DFT results

DFT (PBEsol) run on Al0.75Sc0.25N (wurtzite), Ga content 50% of cation sites, stress-free, one quasi-random Ga24Sc12Al12N48 cell, uniform polarization reversal through the layered hexagonal structure (remark: the same calculation in r2SCAN+rVV10 missed its lab check; real films switch at far lower fields) finished: intrinsic Ec from the steepest slope of the path (forward) = 22.1 MV/cm, intrinsic coercive field from the maximum slope of the switching path, backward = 22.0 MV/cm
r2SCAN + Boltzmann transport run on L12 Cu3Au (space group Pm-3m) (remark: this method missed its lab check) finished: electron mean free path λ at 295 K, from the ρλ product and the phonon-limited resistivity = 29.7 nm, current-weighted mean electron scattering length λ_mfp at 295 K = 31.6 nm
CCSD(T)//ωB97X-D3(BJ) run on MoBr2 + O⁻ channel of DEA to gaseous MoOBr2 (remark: not checked against measurements; some of this molecule's thresholds have a large triples correction) finished: thermodynamic threshold (T = 0 K) = 5.39 eV
r2SCAN + Boltzmann transport with a constant mean free path run on platinum tin phosphide (Pt5SnP) (space group P4/mmm), r2SCAN structure (remark: this method missed its lab check; the lattice has imaginary phonons at 295 K in one or more functionals) finished: effective carrier density derived from the magnitude of the averaged Hall coefficient at 295 K = 2.24 ×10²² cm⁻³, Hall mobility at 295 K normalized to a 1 nm mean free path = 1.64 cm²/(V s)
r2SCAN+rVV10 run on m-phase ZrO2 with P21/c symmetry, clamped to the polar phase's (001) plane at +2% biaxial strain, in its own lowest orientation (remark: not checked against measurements) finished: mean strain-clamped static permittivity, electronic plus ionic = 19.5, static relative permittivity perpendicular to the film, strain fixed, long and twofold axes in-plane = 22.2, mean electronic dielectric constant = 4.86, lowest eigenvalue of the clamped static dielectric tensor = 16.4, middle eigenvalue of the static dielectric tensor at fixed strain = 20.0, maximum principal value of the clamped static dielectric tensor (constant strain) = 22.2
r2SCAN meta-GGA run on 4H-carborundum (space group P63mc), B–C defect pair (B_Si–C_Si), 4H polytype, charge +1, C1 symmetry (remark: the structure may be metastable in r2SCAN; the structure changed as it relaxed; further local modes may be missing) finished: minimum C-C bond distance at the defect site = 1.504 Å, ⟨d(B–C)⟩ over 3 C neighbors of the defect B = 1.636 Å, total spin moment m_spin = 0 μB
r2SCAN-D4//ωB97X-D3(BJ) run on electron-impact fragmentation of InF3(CO) gas into the anion InF3⁻ and the cation CO⁺ (remark: not checked against measurements) finished: thermodynamic threshold (T = 0 K) = 11.78 eV
HSE06 on r2SCAN+rVV10 geometries run on a free-standing (100) film of 6 cation layers cut from polar orthorhombic (Pca21) Hf0.5Zr0.5O2, polar axis c, Hf and Zr in alternate planes, with 1 × (O replaced by 2 F) on each face per 26 Å² cell (remark: not checked against measurements; the k-mesh can miss a band edge) finished: electron affinity from the bulk CBM at the positive polar surface = 3.29 eV, electron affinity from the bulk CBM at the negative polar surface = 3.49 eV
r2SCAN+rVV10 run on silanol-terminated SiO2 (α-cristobalite, (101) face) with 4.9 single ≡Si–OH sites per nm², O atom (in C6H20HfN3O3Zr; bonded to H and Hf; accepting an H bond from O) of the adsorbed product of the step Hf-O-H* + Zr(NMe2)4 → Hf-O-Zr(NMe2)3* + HNMe2 (earlier: HfCl4 binds at O-H and loses Cl as HCl, then H2O replaces the grafted group's Cl with OH, releasing HCl (three times)), coverage 0.61 per nm² (remark: the product may have lower forms) finished: bond distance R(O–H) = 0.96 Å, bond distance R(O–Hf) = 1.98 Å, H···acceptor distance of the hydrogen bond accepted from O = 1.79 Å, perpendicular height above the outermost heavy atom of the adsorbate-free substrate = 1.6 Å
DFT (PBEsol) run on rhodium monosilicide (space group P213), Rh randomly substituted for Si, 6.2 per 100 lattice sites, or 12% of the Si sites finished: RMS atomic displacement from lattice sites = 0.20 Å, largest principal strain against the perfect crystal at equal volume (in any cell, uncertain by up to 2 points) = 1.5 %
PW6B95-D3(BJ)//ωB97X-D3(BJ) run on reactant complex of the gas-phase abstraction Ru(cymene)(tmm) + CH3 → Ru(cyclo[C(C(CH3)2)CHCHC(CH3)CHCH])(tmm) + CH4, doublet; cymene: p-cymene, tmm: trimethylenemethane (remark: not checked against measurements) finished: relative enthalpy ΔH at 298 K (isolated reactants taken as zero) = -3.8 kJ mol⁻¹
LAK ΔSCF on r2SCAN geometries run on amorphous 1:1:2 indium-gallium-zinc oxide, nearest metal to an H on metal at interstitial H (charge -1) (remark: not checked against measurements; a learned potential made the glass; without the cell's charged background, about 0.2 eV higher per unit of positive charge; some sites include a lasting rearrangement of the glass; most sites probably have a lower form) finished: Zn 2p XPS binding energy shift from the zinc average of the defect-free film, mean of the 9 sites coordinated to 3 O and 1 H = 0.13 eV, Zn 2p XPS binding energy shift from the zinc average of the defect-free film, mean of the 4 sites coordinated to 4 O and 1 H = -0.10 eV
r2SCAN meta-GGA run on N vacancy near the interface of SiO2 on the polar faces of GaN, 1.3 Å into the GaN from interface 1, the Ga face, (0001), of GaN against SiO2, total charge +1, reaction: the N vacancy + H2 → 2 H on its cations (remark: one path at one site in one model; only H's modes are counted; not checked against measurements) finished: change in forward barrier height due to zero-point energy, for hydrogen = -0.021 eV, zero-point energy correction to the forward activation energy, with deuterium = -0.015 eV, zero-point correction to the reverse barrier with hydrogen = 0.003 eV, ΔZPE‡_rev (D) = 0.002 eV, ZPE(final state) − ZPE(initial state), H isotope = -0.023 eV, change in reaction energy due to zero-point energy, deuterated = -0.017 eV
ωB97M-V/SMD//B3LYP-D4 run on aqueous cleavage of the Si-Si bond of SiF-Si at a corner of a ten-atom cage cut from silicon and capped with H, as on a (111) face (a cluster model of silicon) by F⁻, 3 further explicit waters, etchant at 1 mol/L, associative path (remark: this method missed its lab check) finished: Gibbs energy change ΔG for forming the prereaction complex from the separated reactants at 25 °C = 34.8 kJ mol⁻¹, ΔG(INT1, adduct) at 25 °C relative to separated reactants = 22.4 kJ mol⁻¹, ΔG(IM2) relative to isolated reactants (bond cleaved, new group on central atom, T = 25 °C) = 55.3 kJ mol⁻¹, INT3 free energy at 25 °C referenced to infinitely separated reactants (after bond scission, with a new group on the reaction center) = 59.3 kJ mol⁻¹, fourth transition-state free energy with respect to infinitely separated reactants (hydrogen transfer, 25 °C) = 60.9 kJ mol⁻¹, relative Gibbs energy of the post-reaction complex (25 °C, separated reactants as zero) = -74.0 kJ mol⁻¹
ωB97M-V/SMD//B3LYP-D4 run on aqueous-phase Si–O bond scission in the SiO2 cluster model Si(OSiH3)F2-OSiH3 by HO2⁻ without O–O cleavage in the anion, 3 further explicit waters, etchant at 1 mol/L, an alternative to the lowest path found, associative path (remark: this method missed its lab check; rough, as a constrained structure stands in for a saddle) finished: ΔG‡ at 25 °C (maximum rise in G from the reactants or any prior minimum) = 74.1 kJ mol⁻¹
ωB97X-D3(BJ) run on gaseous SnClBr2⁻, singlet, anion of: dibromochlorotin finished: ω_harm (mode 1 of 6, numbered by increasing wavenumber) = 66 cm-1, ω_harm (mode 2 of 6, numbered by increasing wavenumber) = 84 cm-1, ω_harm (mode 3 of 6, numbered by increasing wavenumber) = 101 cm-1, ω_harm (mode 4 of 6, numbered by increasing wavenumber) = 204 cm-1, ω_harm (mode 5 of 6, numbered by increasing wavenumber) = 216 cm-1, ω_harm (mode 6 of 6, numbered by increasing wavenumber) = 297 cm-1
r2SCAN+rVV10 run on Si(100)-2×1:Cl, with a single Cl on every dimer atom, inhibitor layer of aniline (bound by aniline + Cl* → C6H6N* + HCl), 1.18 nm² cell (remark: this method missed its lab check on layers' densities and losses; this layer may not form) finished: ΔE_rxn per added molecule, 0 → 0.8 nm⁻² = 0.35 eV, ΔE_rxn per added molecule, 0.8 → 1.7 nm⁻² = 0.20 eV, ΔE_rxn per added molecule, 1.7 → 2.5 nm⁻² = 0.15 eV, ΔE_rxn per added molecule, 2.5 → 3.4 nm⁻² = -0.01 eV, ΔE_rxn per added molecule, 3.4 → 4.2 nm⁻² = 1.10 eV
HSE06 hybrid DFT run on corundum (aluminum(III) oxide), Sb dopant on an Al site (Sb_Al), net spin 1 μB at charge +1 and 0 μB at charge 0 (remark: one charge is never the lowest (negative U)) finished: (1+/0) thermodynamic transition level above the valence band edge = 4.06 eV, (1+/0) thermodynamic transition level below the conduction band edge = 4.06 eV
HSE06 on r2SCAN geometries run on amorphous 4:1:1 indium-gallium-zinc oxide, In atom (bonded to 5 O; to 6 O without the defect; 2.89 Å from the defect) at interstitial H (charge -1; as H on metal; nearest metals In at 1.8 Å, In at 2.5 Å, In at 2.9 Å, Zn at 3.3 Å and Zn at 3.5 Å) (remark: such values missed their lab check, which had only other elements; a learned potential made the glass; usually not the lowest form at this charge; includes a lasting rearrangement of the glass) finished: quadrupole coupling constant C_Q of ¹¹⁵In = 383 MHz
r2SCAN+rVV10//rev-vdW-DF2 run on SiHOH(ads) → SiOH(ads) + H(ads) on hexagonal MoSi2(10-11) (Si termination) (remark: the same calculation in rev-vdW-DF2 missed its lab check; the saddle has no imaginary mode on a rigid slab) finished: ETS − EIS, with the adsorbed reactant as initial state = 0.25 eV
r2SCAN+rVV10 run on a-Si3N4 with 4.3 NH2/nm² and 4.3 NH/nm², reaction N-H* + Hf(MeCp)2Me2 → N-Hf(MeCp)2Me* + CH4 (Hf(MeCp)2Me2 = dimethylbis(methylcyclopentadienyl)hafnium), 2.33 nm² cell (remark: one patch of a glass that a learned potential made; the slab has a lower form) finished: H–C separation at the saddle point for the bond that forms = 1.35 Å, Hf–N separation at the saddle point for the bond that forms = 2.34 Å, dTS(N–H) of the bond cleaved in the reaction = 1.32 Å, dTS(Hf–C) of the bond cleaved in the reaction = 2.58 Å, lower bound on ν_imag of the transition state = 1143 cm-1, ΔZPE‡ relative to the separated reactants = 0.02 eV
r2SCAN meta-GGA run on hexagonal lanthanum sesquioxide, Mn dopant on a La site (Mn_La), net spin 1 μB at charge +3 and 2 μB at charge +2 (remark: the spin is unsure; may be a broken-symmetry spin state; one charge would lose its carrier to a band; the host also self-traps holes; such energies were too low in their lab check) finished: E_abs for hole photoemission to the valence band from q = +3 (vertical) = 0.56 eV
transition-state theory on rev-vdW-DF2//r2SCAN+rVV10 (no better than guessing on published processes) run on adsorbate-free TiN(100) paired with non-crystalline Al2O3 bearing 7.2 OH per square nanometre, initial uptake of tricarbonyl(cycloheptatriene)molybdenum after the inhibitor butanal (100 Pa; a layer with a one-molecule gap in each cell wherever it stays), precursor at 10 Pa (remark: this method missed its lab check on sticking probabilities; first steps on ideal surfaces, not a film's selectivity; one patch of a glass that a learned potential made; the limits are for a further step that takes 1 s or no time; the slab has a lower form; this approach missed its lab check on selectivity; uptake on Al2O3 is rough; uptake on TiN(100) is rough) finished: lower bound of log10 of the TiN(100)-to-Al2O3 uptake-rate ratio at 150 °C = -16.2, lower bound of log10 of the TiN(100)-to-Al2O3 uptake-rate ratio at 250 °C = -13.2, log10(r_TiN(100)/r_Al2O3) upper bound (150 °C) = -15.0, log10(r_TiN(100)/r_Al2O3) upper bound (250 °C) = -12.2
LAK with a full core hole on r2SCAN geometries run on amorphous InGaZnO4 (cooled at 270 K/ps), O atom (neighbours Ga at 1.93 Å (which has 4 O), Ga at 2.00 Å (6 O), In at 2.23 Å (5 O), In at 2.55 Å (5 O); 2.48 Å from the defect) at an O vacancy (charge 0; the missing O was bonded to 1 In, 1 Ga and 2 Zn; nearest metals Zn at 1.8 Å, Ga at 1.9 Å, In at 2.0 Å, Zn at 2.5 Å and Zn at 3.7 Å), 1 eV broadening, energy scale calibrated to ZnO's measured peak (remark: such values missed their lab check; a learned potential made the glass) finished: oxygen K-edge photoabsorption onset (defined by σ reaching 0.25 Mb) = 531.07 eV, normalized first moment of the O K-edge XAS spectrum over 528–548 eV = 538.53 eV, O K-edge XAS peak position (1st of 3 peaks) = 533.7 eV, O K-edge photoabsorption peak location (no. 2 of 3) = 537.5 eV, energy of the 3rd of 3 peaks in the O K-edge XAS spectrum = 539.5 eV
ωB97X-D3(BJ) run on gaseous InH(NEt2), name: (diethylamido)hydridoindium finished: Hirshfeld charge of the indium atom = 0.34 e, Hirshfeld charge on the terminal H atom bonded to the central In = -0.14 e, Hirshfeld charge of the diethylamido group = -0.20 e, Hirshfeld spin population on the In atom = 0.72, Hirshfeld spin population of the monatomic H ligand on the central In = 0.16, diethylamido ligand spin population (Hirshfeld) = 0.12
r2SCAN meta-GGA run on cubic scandium sesquioxide, Cl interstitial defect (Cl_i) finished: Q_Bader(Cl), q = +3 = 0.75 e, Q_Bader(Cl), q = +1 = 0.06 e, Q_Bader(Cl), q = -1 = -0.70 e
HSE06 hybrid DFT run on a-La2O3/a-HfO2 stack, O atom (bonded to 3 Hf at 2.04 to 2.21 Å; 5.4 Å into the amorphous HfO2 from the interface) in a stack (remark: one small model of the interface) finished: ground-state intrinsic atomic orbital charge q_IAO of O = -0.77 e
r2SCAN+rVV10 run on Ru(0001) with an adatom, reaction Ru* + Hacac(g) → Ru(acac)(g) + 0.5 H2(g) at the added Ru atom (originally bonded to 3 Ru), 1.57 nm² cell (remark: not checked against measurements; another spin state is close in energy) finished: overall reaction energy per removed atom = 3.48 eV
LAK + Landauer transport run on the asymmetric 45.0° grain boundary (4 -4 1)/(-1 -14 10) (Σ99) in fcc Rh (remark: the same calculation in r2SCAN missed its lab check) finished: specific resistance = 0.461 fΩ m², mean probability of electron backscattering into the (4 -4 1) grain for incidence from that grain = 51.7 %, mean probability of electron backscattering into the (-1 -14 10) grain for incidence from that grain = 52.2 %, Landauer G/A = 1.127 ×10¹⁵ S/m²
r2SCAN + Boltzmann transport with a constant mean free path run on Mo2GaC MAX phase, r2SCAN structure (remark: not checked against measurements) finished: orbital magnetoresistance with the field perpendicular to the current (three-axis average, field × mean free path = 100 T nm) = 0.67 %, orbital magnetoresistance with the field perpendicular to the current (three-axis average, field × mean free path = 1000 T nm) = 24 %, longitudinal orbital MR ratio [ρ(B) − ρ(0)]/ρ(0) at Bℓ = 100 T nm, three-axis mean = 0.23 %, longitudinal orbital MR ratio [ρ(B) − ρ(0)]/ρ(0) at Bℓ = 1000 T nm, three-axis mean = 5.4 %
binary-encounter-Bethe (BEB) theory on Hartree-Fock orbitals with an ωB97M-V threshold run on gaseous SnF2(OH), name: difluoro(hydroxo)tin (remark: not checked against measurements) finished: electron-impact TICS at 100 eV = 6.54 Å², electron-impact TICS at 200 eV = 5.75 Å², electron-impact TICS at 500 eV = 3.68 Å², electron-impact TICS at 1000 eV = 2.31 Å²
optB88-vdW//rev-vdW-DF2 run on Al(C2H5)3I_ad → Al(C2H5)3_ad + I_ad on Al-terminated γ-TiAl (110) (remark: this method puts whole depositions too far uphill) finished: energy of reaction with all species adsorbed separately = -0.06 eV